DFT results

Task: estimate the r2SCAN-D4/SMD//B3LYP-D4 result for the aqueous cleavage of the Si-O bond of Si(OH)2F-OH by water (3 further explicit waters, in pure water, associative path) (remark: this method missed its lab check; the change with temperature is unreliable).
Answer: log10 of the Eyring rate per bond in s⁻¹ (80 °C, in pure water) 4.8 and log10 of the Eyring rate per bond in s⁻¹ (160 °C, in pure water) 4.4